DFT results

According to HSE06, the Al–F complex (AlSi–FO) in α-quartz silicon dioxide (most favourable atomic arrangement for each defect charge) (remark: the pair may not be bound; its two charges lie on unlike sites or axes; not checked against measurements) has a transition level above the valence band top at a hydrostatic volume change of -1.5% (0/-2) of 6.693 eV, a transition level above the valence band top at a hydrostatic volume change of +1.5% (0/-2) of 6.673 eV, a transition level above the valence band top at -2% biaxial strain in the (001) plane (0/-2) of 6.706 eV, a transition level above the valence band top at +2% biaxial strain in the (001) plane (0/-2) of 6.636 eV, a transition level above the valence band top at -1% strain under uniaxial stress along [100] in the most favourable orientation (0/-2) of 6.686 eV and a transition level above the valence band top at +1% strain under uniaxial stress along [100] in the most favourable orientation (0/-2) of 6.658 eV.

According to HSE06, the F–Nb complex (FO–NbZr) in baddeleyite (zirconium oxide) (most favourable atomic arrangement for each defect charge) (remark: the supercell may bias an open shell's anisotropy; not checked against measurements) has a transition level above the valence band top at a hydrostatic volume change of -1.5% (+1/0) of 4.191 eV, a transition level above the valence band top at a hydrostatic volume change of +1.5% (+1/0) of 4.085 eV, a transition level above the valence band top at -2% biaxial strain in the (001) plane (+1/0) of 4.252 eV, a transition level above the valence band top at +2% biaxial strain in the (001) plane (+1/0) of 4.049 eV, a transition level above the valence band top at -1% strain under uniaxial stress along [100] (+1/0) of 4.173 eV and a transition level above the valence band top at +1% strain under uniaxial stress along [100] (+1/0) of 4.084 eV.

According to HSE06, vanadium at the Hf position in HfSiO4 (hafnium orthosilicate) (No. 141) (most favourable atomic arrangement for each defect charge) (remark: the supercell may bias an open shell's anisotropy; not checked against measurements) has a transition level above the valence band top at a hydrostatic volume change of -1.5% (-1/-2) of 5.323 eV, a transition level above the valence band top at a hydrostatic volume change of +1.5% (-1/-2) of 4.990 eV, a transition level above the valence band top at -2% biaxial strain in the (001) plane (-1/-2) of 5.390 eV, a transition level above the valence band top at +2% biaxial strain in the (001) plane (-1/-2) of 4.929 eV, a transition level above the valence band top at -1% strain under uniaxial stress along [100] in the most favourable orientation (-1/-2) of 5.226 eV and a transition level above the valence band top at +1% strain under uniaxial stress along [100] in the most favourable orientation (-1/-2) of 5.119 eV.

At the HSE06 level, the Hf–Si complex (HfSi–SiN) in beta-trisilicon tetranitride (No. 176) (most favourable atomic arrangement for each defect charge) (remark: the pair may not be bound; the supercell may bias an open shell's anisotropy; not checked against measurements) shows a transition level above the valence band top at a hydrostatic volume change of -1.5% (-1/-2) of 4.651 eV, a transition level above the valence band top at a hydrostatic volume change of +1.5% (-1/-2) of 4.638 eV, a transition level above the valence band top at -2% biaxial strain in the (001) plane (-1/-2) of 4.690 eV, a transition level above the valence band top at +2% biaxial strain in the (001) plane (-1/-2) of 4.564 eV, a transition level above the valence band top at -1% strain under uniaxial stress along [100] in the most favourable orientation (-1/-2) of 4.637 eV and a transition level above the valence band top at +1% strain under uniaxial stress along [100] in the most favourable orientation (-1/-2) of 4.630 eV.

At the HSE06 level, Si on Ga's site next to interstitial N in wurtzite GaN (P63mc) (in its lowest form at each charge) (remark: not checked against measurements) shows a transition level above the valence band top at a hydrostatic volume change of -1.5% (+1/0) of 1.778 eV, a transition level above the valence band top at a hydrostatic volume change of +1.5% (+1/0) of 1.796 eV, a transition level above the valence band top at -2% biaxial strain in the (001) plane (+1/0) of 1.624 eV, a transition level above the valence band top at +2% biaxial strain in the (001) plane (+1/0) of 1.643 eV, a transition level above the valence band top at -1% strain under uniaxial stress along [100] in the most favourable orientation (+1/0) of 1.733 eV and a transition level above the valence band top at +1% strain under uniaxial stress along [100] in the most favourable orientation (+1/0) of 1.759 eV.

According to HSE06, the In–N complex (InHf–NO) in monoclinic hafnium dioxide (most favourable atomic arrangement for each defect charge) (remark: the supercell may bias an open shell's anisotropy; not checked against measurements) has a transition level above the valence band top at a hydrostatic volume change of -1.5% (+3/+1) of 1.592 eV, a transition level above the valence band top at a hydrostatic volume change of +1.5% (+3/+1) of 1.678 eV, a transition level above the valence band top at -2% biaxial strain in the (001) plane (+3/+1) of 1.725 eV, a transition level above the valence band top at +2% biaxial strain in the (001) plane (+3/+1) of 1.622 eV, a transition level above the valence band top at -1% strain under uniaxial stress along [100] (+3/+1) of 1.631 eV and a transition level above the valence band top at +1% strain under uniaxial stress along [100] (+3/+1) of 1.633 eV.

At the HSE06 level, a pair made of Cl at the C position and vanadium at the Si position in 4H-carborundum (most favourable atomic arrangement for each defect charge) (remark: not checked against measurements) shows a transition level above the valence band top at a hydrostatic volume change of -1.5% (+3/+2) of 0.712 eV, a transition level above the valence band top at a hydrostatic volume change of +1.5% (+3/+2) of 0.661 eV, a transition level above the valence band top at -2% biaxial strain in the (001) plane (+3/+2) of 0.655 eV, a transition level above the valence band top at +2% biaxial strain in the (001) plane (+3/+2) of 0.532 eV, a transition level above the valence band top at -1% strain under uniaxial stress along [100] in the most favourable orientation (+3/+2) of 0.633 eV and a transition level above the valence band top at +1% strain under uniaxial stress along [100] in the most favourable orientation (+3/+2) of 0.640 eV.

At the HSE06 level, Ru at the Ga position (RuGa) in GaAs (gallium(III) arsenide) (most favourable atomic arrangement for each defect charge) shows a transition level above the valence band top at a hydrostatic volume change of -1.5% (+1/0) of 0.662 eV, a transition level above the valence band top at a hydrostatic volume change of +1.5% (+1/0) of 0.669 eV, a transition level above the valence band top at -2% biaxial strain in the (001) plane in the most favourable orientation (+1/0) of 0.490 eV, a transition level above the valence band top at +2% biaxial strain in the (001) plane in the most favourable orientation (+1/0) of 0.467 eV, a transition level above the valence band top at -1% strain under uniaxial stress along [110] in the most favourable orientation (+1/0) of 0.588 eV and a transition level above the valence band top at +1% strain under uniaxial stress along [110] in the most favourable orientation (+1/0) of 0.583 eV.

At the HSE06 level, the Al–F complex (AlSc–FO) in cubic scandium(III) oxide (most favourable atomic arrangement for each defect charge) (remark: the supercell may bias an open shell's anisotropy; not checked against measurements) shows a transition level above the valence band top at a hydrostatic volume change of -1.5% (+1/0) of 5.371 eV, a transition level above the valence band top at a hydrostatic volume change of +1.5% (+1/0) of 5.332 eV, a transition level above the valence band top at -2% biaxial strain in the (001) plane in the most favourable orientation (+1/0) of 5.338 eV, a transition level above the valence band top at -1% strain under uniaxial stress along [110] in the most favourable orientation (+1/0) of 5.349 eV and a transition level above the valence band top at +1% strain under uniaxial stress along [110] in the most favourable orientation (+1/0) of 5.334 eV.

According to HSE06, the Mg–Mg complex (MgAl–MgAl) in AlN (aluminium nitride) (most favourable atomic arrangement for each defect charge) (remark: not checked against measurements) has a transition level above the valence band top at a hydrostatic volume change of -1.5% (+1/0) of 0.041 eV, a transition level above the valence band top at a hydrostatic volume change of +1.5% (+1/0) of 0.067 eV, a transition level above the valence band top at -2% biaxial strain in the (001) plane (+1/0) of 0.428 eV, a transition level above the valence band top at -1% strain under uniaxial stress along [100] in the most favourable orientation (+1/0) of 0.159 eV and a transition level above the valence band top at +1% strain under uniaxial stress along [100] in the most favourable orientation (+1/0) of 0.028 eV.

At the HSE06 level, Cu on Cd's site in zinc-blende CdTe (F-43m) (in its lowest form at each charge) (remark: not checked against measurements) shows a transition level above the valence band top at a hydrostatic volume change of -1.5% (0/-1) of 0.212 eV, a transition level above the valence band top at a hydrostatic volume change of +1.5% (0/-1) of 0.223 eV, a transition level above the valence band top at -2% biaxial strain in the (001) plane in the most favourable orientation (0/-1) of 0.203 eV, a transition level above the valence band top at +2% biaxial strain in the (001) plane in the most favourable orientation (0/-1) of 0.208 eV, a transition level above the valence band top at -1% strain under uniaxial stress along [110] in the most favourable orientation (0/-1) of 0.205 eV and a transition level above the valence band top at +1% strain under uniaxial stress along [110] in the most favourable orientation (0/-1) of 0.215 eV.

At the HSE06 level, the Fe–Li complex (FeGa–LiGa) in monoclinic gallia (most favourable atomic arrangement for each defect charge) (remark: the supercell may bias an open shell's anisotropy; its two charges lie on unlike sites or axes; not checked against measurements) shows a transition level above the valence band top at a hydrostatic volume change of -1.5% (0/-1) of 1.318 eV, a transition level above the valence band top at a hydrostatic volume change of +1.5% (0/-1) of 1.305 eV, a transition level above the valence band top at -2% biaxial strain in the (001) plane (0/-1) of 1.314 eV, a transition level above the valence band top at +2% biaxial strain in the (001) plane (0/-1) of 1.213 eV, a transition level above the valence band top at -1% strain under uniaxial stress along [100] (0/-1) of 1.344 eV and a transition level above the valence band top at +1% strain under uniaxial stress along [100] (0/-1) of 1.269 eV.